Hg2 Mg1 Se3 (No. 44) was studied in r2SCAN+rVV10 and r2SCAN, where its wavenumber of the most intense infrared band equals 280 cm⁻¹, its IR intensity of the most intense mode equals 251 km/mol, its summed IR intensity ΣI_IR equals 1377 km/mol and its ωLO,max equals 300 cm⁻¹. Ba1 La2 S4 (No. 62) (temperature: 300 K) was studied in r2SCAN+rVV10, where its lattice thermal conductivity along the a axis within a single 100 nm grain equals 1.2 W/m-K, its phonon thermal conductivity in the b direction inside one 100 nm grain equals 2.1 W/m-K and its c-axis lattice thermal conductivity of a single 100 nm grain equals 1.2 W/m-K.